Simulation summary

Formula & Symmetry & System & Method & Remark & Result \\
\hline
In4N3BrCl2 & Cm & - & DFT (LDA) & doubtful: the gap is so narrow that the bands may be crossed or inverted & calculated VBM–CBM gap 0.07 eV \\
BFO (BiFeO$_{3}$) & R3c, rhombohedral & (11$\bar{2}$0)-oriented surface, 8.2 Å thick film & DFT-PBEsol & not the ground state & specific surface energy 0.85 J m⁻² \\
(001)-oriented Al$_{9}$Ir$_{2}$ surface & P2$_{1}$/c, monoclinic & 13.1 Å thick film & DFT (LDA) & doubtful: it includes the strain energy of another functional's geometry & specific surface energy 1.89 J m⁻² \\
(100)-oriented Mg$_{5}$SSe$_{3}$Te surface & Imm2, orthorhombic & 4.3 Å thick film & DFT-PBE & - & ionisation energy 5.68 eV \\